Task: estimate the DD-RSH-CAM result for the Rh_Zn defect in ordered Mg₀.₂₅Zn₀.₇₅Se (P-43m) (an ordered alloy).
Answer: distance from the Rh atom to its nearest neighbour, Se (charge -1) 2.52 Å and displacement of the Rh atom from the lattice site (charge -1) 0.29 Å